[transition-state theory on r2SCAN+rVV10] clean Cu(111), reaction HfI4 → HfI3* + I* at a full inhibitor layer of 3-hexyne (bound by hexyne → C6H9* + ½ H2; 2.7 per nm²), in-plane cell area 1.48 nm², pressure of the gas 10 Pa (remark: not checked against measurements; the inhibitors move aside, over an unknown barrier; with estimated vibrations): Arrhenius activation energy of the reaction from the adsorbed state (250 °C) = 0.25 eV, log10 of the prefactor of the reaction from the adsorbed state in s⁻¹ (250 °C) = 13.1, log10 of the rate constant of the reaction from the adsorbed state in s⁻¹ (250 °C) = 10.7, log10 of the reverse rate constant in s⁻¹ (250 °C) = 11.3, log10 of the forward rate per site in s⁻¹, ignoring the reverse reaction (250 °C) = 3.9
[HSE06 on r2SCAN+rVV10 geometries] TiO2:Er,F (rutile, 1 Er_Ti + 1 F_O in 8 f.u.), lowest-energy arrangement identified, zero stress, space group Cm (No. 8) (remark: not checked against measurements; 4f levels left out): calculated band gap = 3.71 eV
[BEEF-vdW on rescaled rev-vdW-DF2 geometries] γ-TiAl(110) slab with one Ni-for-Al substitution 2.7 Å from its Al-terminated surface, indexing convention: 4 atoms per unit cell (remark: the same calculation in rev-vdW-DF2 missed its lab check on pure metals): substitution energy (Ni taken from ferromagnetic solid Ni, Al returned to solid Al) = 0.28 eV, segregation energy (from the like site 5.5 Å deep, negative if this site is favored) = -0.08 eV
[r2SCAN] TiC (titanium carbide) (Fm-3m, no. 225), Co diffusion by exchange with a vacancy, substitutional on the C site, paired with V_C (remark: this method missed its lab check; a lower path may be missing): activation energy of diffusion at a fixed vacancy concentration = 2.21 eV
[RPBE//rev-vdW-DF2] bond scission in adsorbed cyclo[CH2CH2CHCHCH] yielding CpH(ads) and H(ads) on CoSi(100) with a terminating layer of Co and Si: activation barrier from the adsorbed reactant = 1.14 eV
[r2SCAN+rVV10] clean W(110), MoOCl4 adsorbed on a full inhibitor layer of acetic acid (bound by AcOH → C2H3O2* + ½ H2; 7.4 per nm²), less one molecule per cell,, surface cell area 1.48 nm² (remark: the adsorbed precursor is ionized, so this holds only at about one per cell): shortest distance from the molecule's Mo to an inhibitor's C = 3.44 Å, height of the precursor's Mo above the undisturbed layer's top heavy atom = 3.3 Å, net Bader charge of the adsorbed molecule = -0.90 e
[transition-state theory on optB88-vdW//r2SCAN+rVV10] bare TiN(100), RuO4 adsorbed on a full inhibitor layer of acetylacetone (enol) (bound by Hacac → C5H7O2* + ½ H2; 3.4 per nm²), 1.78 nm² cell, gas at 10 Pa (remark: not checked against measurements; each molecule is taken to wait as the bound ion; it binds more strongly between the inhibitors; its electronic state is in doubt; the adsorbed precursor is ionized, so this holds only at about one per cell; with estimated vibrations): log10 of the equilibrium fractional coverage by the intact molecule, ignoring reactions (250 °C) = 0.0
[DD-RSH-CAM] zinc-blende gallium phosphide, O interstitial (remark: a charge may not be stable; a lower state may be missing; this method missed its lab check): transition level above valence band (0/-2) = 2.09 eV, transition level below conduction band (0/-2) = 0.23 eV
[harmonic transition-state theory on rev-vdW-DF2] the reaction cyclo[C(CH(CH2)2)CCHC(CH3)(O)CCH]* + O* → cyclo[C(CH(CH)(CH2))CCHC(CH3)(O)CCH]* + OH* on Ru(10-15) (remark: this method missed its lab check on barriers): log10 of the forward rate constant in s⁻¹ (200 °C, per site at unit coverages) = -2.9, log10 of the forward rate constant in s⁻¹ (300 °C, per site at unit coverages) = -0.1, log10 of the forward rate constant in s⁻¹ (400 °C, per site at unit coverages) = 1.9, log10 of the backward rate constant in s⁻¹ (300 °C, per site at unit coverages) = -0.1
[PBEsol] diamond-cubic Ge (Fd-3m), interstitial K, in the lowest form on its migration path (remark: the same calculation in r2SCAN missed its lab check): relaxation volume (charge +1, Fermi level at the valence band top) = 31.0 Å³, relaxation volume (charge +1, Fermi level at the conduction band bottom) = 38.1 Å³
[RPBE on rescaled r2SCAN geometries] AuAl2 (purple plague) (Fm-3m, no. 225), Cl bound to the Al vacancy, Cl coordination: 4 Au + 6 Al, vacancy E_f included, Cl ref.: HCl with H2 evolved, Al ref.: pure element (remark: not checked against measurements): solution energy (without zero-point energy) = 2.89 eV, solution energy (with zero-point energy from r2SCAN) = 2.87 eV
[HSE06 ΔSCF on r2SCAN+rVV10 geometries] dried a-SiO2 with strained, exposed Si atoms and 1.4 free OH groups per nm², Hf atom (bonded to 4 O, and to O of the surface) of intact adsorbed Hf(OMe)4, θ = 0.69 nm⁻² (remark: not checked against measurements; one small patch, and a learned potential made the glass; the surface is metastable, as it has a lower form; at best metastable, as a reacted form is lower; less sure for a transition metal in a compound): core-level Hf 4f7/2 binding-energy shift (relative to Hf bonded to 4 O in gaseous Hf(OMe)4) = 1.54 eV
[r2SCAN] GaN (gallium nitride) (P6_3mc, no. 186), wurtzite phase, under uniaxial compressive stress in the [0001] direction: volume change (at 0.8% compressive strain) = -0.5 %, volume change (at 2% compressive strain) = -1.2 %, volume change (at 4% compressive strain) = -2.3 %, volume change (at 6% compressive strain) = -3.4 %, volume change (at 8% compressive strain) = -4.3 %, volume change (at 10% compressive strain) = -5.2 %
[LC-ωPBE-D3(BJ)/SMD//B3LYP-D4 with no outer waters] complexation equilibrium [Co(H2O)6]²⁺ + CO3²⁻ ⇌ [Co(CO3)(H2O)4] + 2 H2O in water, ligand, in any protonation state: carbonate (remark: the same calculation in ωB97M-V/SMD missed its lab check; the method's mean absolute error on like measurements is 8.8 log units): log10 of the binding constant at 25 °C = 16.8
[optB88-vdW//rev-vdW-DF2] bond scission in SiBrCl* yielding SiBr* + Cl* on hexagonal MoSi2(10-11) terminated by Si atoms (remark: not checked against measurements): reaction energy (each species adsorbed separately) = -0.37 eV
[LAK on r2SCAN geometries] amorphous In-Ga-Zn oxide (In:Ga:Zn = 1:3:2), O atom (bonded to 1 In and 2 Ga at 1.86 to 2.13 Å), defect-free, quenched sample 7 (remark: such values missed their lab check; a learned potential made the glass): quadrupole coupling C_Q of ¹⁷O = 3.77 MHz
[ωB97M-V/SMD//B3LYP-D4] the first transition state in the aqueous cleavage of the In-N bond of In(OH)2(H2O)-NH2 (a cluster model of InN) by HCl, 3 further explicit waters, etchant at 1 mol/L, its parts already together, a path on which the metal first binds the new group; at this point: In-Cl forms: In-N Wiberg bond order (bond to the leaving group) = 0.39, intrinsic atomic orbital charge on the central In = 1.56 e, intrinsic atomic orbital charge on the leaving N = -0.81 e, In-Cl Wiberg bond order (forming bond) = 0.19
[r2SCAN+rVV10] (111)-oriented silicon in which every top surface atom carries one H atom, etch step (*Si)GeF3 + HF(g) → *SiH + GeF4(g) (HF breaking the last Ge-Si back bond), cell area 1.15 nm² (remark: this method missed its lab check on barriers; a lower path may exist): activation barrier (from the adsorbed state) = 1.99 eV, transition-state energy (relative to the separated reactants) = 1.64 eV, reverse barrier (from the adsorbed products) = 1.48 eV
[LAK on r2SCAN geometries] amorphous In-Ga-O with In:Ga = 3:1, Ga atom (neighbours O at 1.80, 1.85 and 1.88 Å; H at 1.58 Å; nearest metal In at 2.99 Å; 1.58 Å from the defect) at an O vacancy holding one H (charge -1; as H on metal; the missing O was bonded to 1 In and 2 Ga; nearest metals Ga at 1.8 Å, In at 2.0 Å, Ga at 2.7 Å, Ga at 3.0 Å and Ga at 3.5 Å) (remark: such values missed their lab check; a learned potential made the glass; it may ionize in a larger cell; metals trap two of the electrons, and in HSE06 such forms are almost never as stable as charge +1): quadrupole coupling C_Q of ⁷¹Ga = 14.6 MHz, field-gradient asymmetry η = 0.65
[PBEsol] fcc iridium (Fm-3m, no. 225), Ir-vacancy-assisted migration of Ir-site Al, path: the lowest for long-range travel (remark: a rival form or path lies close; this method missed its lab check): migration barrier at a hydrostatic volume change of -1.5% = 2.598 eV, migration barrier at a hydrostatic volume change of +1.5% = 2.442 eV, migration barrier at -2% biaxial strain in the (111) plane in the most favourable orientation = 2.577 eV, migration barrier at +2% biaxial strain in the (111) plane in the most favourable orientation = 2.220 eV, migration barrier at -1% strain under uniaxial stress along [100] in the most favourable orientation = 2.479 eV, migration barrier at +1% strain under uniaxial stress along [100] in the most favourable orientation = 2.387 eV
[r2SCAN] TiAl3 (titanium trialuminide) (I4/mmm, no. 139), Cl diffusing interstitially, highest-energy transition state of 3D migration, Cl with 3 Al and 2 Ti neighbors, host Al off-site: shortest Cl-Al distance = 2.10 Å, shortest Cl-Ti distance = 2.43 Å, distance of Cl from the nearest ideal Al site (a vacated one) = 1.35 Å
[HSE06 + Boltzmann transport with a constant mean free path] Ba5Ga5Pb (P-6m2, no. 187), r2SCAN lattice parameters and atomic positions (remark: not checked against measurements): transverse orbital magnetoresistance Δρ/ρ (averaged over three axes, with field times mean free path at 100 T nm) = 1.6 %, transverse orbital magnetoresistance Δρ/ρ (averaged over three axes, with field times mean free path at 1000 T nm) = 43 %, longitudinal orbital magnetoresistance Δρ/ρ (averaged over three axes, with field times mean free path at 100 T nm) = 0.58 %, longitudinal orbital magnetoresistance Δρ/ρ (averaged over three axes, with field times mean free path at 1000 T nm) = 9.6 %
[r2SCAN molecular dynamics] fluorinated α-Al2O3(1-102), with 8.2 terminal F and 8.2 bridging F per nm², recoil ejection of F from the surface, F atom 0.01 Å below the topmost atom, with 1 F-Al bond to the surface, 8.636 eV recoil along the outward surface normal, 1.22 nm² cell, 0 K, single trajectory: magnetic moment within the F's atomic spheres (at 6 fs) = 0.00 μB, magnetic moment within the F's atomic spheres (at 13.19 fs) = 0.00 μB, magnetic moment within the F's atomic spheres (at 20.64 fs) = 0.00 μB, magnetic moment within the F's atomic spheres (at 32 fs) = 0.56 μB, magnetic moment within the F's atomic spheres (at 46.33 fs) = 0.70 μB, magnetic moment within the F's atomic spheres (at 63.42 fs) = 0.78 μB
[r2SCAN+rVV10] free-standing ZrO2 slab (parent phase: tetragonal P42/nmc, orientation: (101), cation layers: 5), top and bottom surfaces each with 2 O swapped for as many NH per 45 Å², Miller indices of the 3.6 × 3.6 × 5.2 Å cell (remark: not checked against measurements; sensitive to the arrangement of H): magnitude of the difference between its faces' vacuum levels = 0.00 eV, change in ionisation energy from the bare film (from the bulk band edge, mean of both faces) = -0.90 eV